r²SCAN+rVV10 gives Cd₃₁CmSbTe₂₃S₈ in Cm a cell volume per atom of 32 Å3/atom. r²SCAN predicts that a Nb₄Rh₁₇Te₄(001) slab in Amm2 (remark: on the Rh side of (001), next to Rh) has a r²SCAN barrier height E_b for dissociative chemisorption of gaseous H₂O of 1.08 eV, a r2SCAN activation energy for dissociation of adsorbed H₂O of 1.38 eV, a transition-state (TS) energy for H₂O splitting at the r2SCAN level of 1.08 eV and an adsorption energy ΔE_ads of H₂O dissociated into neighboring fragments, calculated with r2SCAN of 0.62 eV. r²SCAN+U gives perovskite CrInO₃ a crystallographic density D_x of 6.78 g/cm3 and an energy relative to the most stable decomposition products of 39 meV atom⁻¹. r²SCAN gives CsGaSe₂ in C2/c a crystallographic density D_x of 4.28 g/cm3, an energy relative to the most stable decomposition products of 13 meV atom⁻¹ and an energy of cohesion of 3.31 eV per atom. r²SCAN predicts that B₂PtRh in C2/m has a theoretical band gap E_g of 0.0 eV. r²SCAN predicts that N₁₉Sc₈Ti₈Zr₄ in R-3m has a formation energy from the elements of -2.0 eV per atom. r²SCAN gives N₄PRb₂V in F-43m a crystallographic density D_x of 4.18 g/cm3, an energy relative to the most stable decomposition products of -43 meV atom⁻¹ and an energy of cohesion of 4.44 eV per atom. r²SCAN gives NaBiTe2 in R-3m a total magnetic moment per atom of 0.0 μB/atom.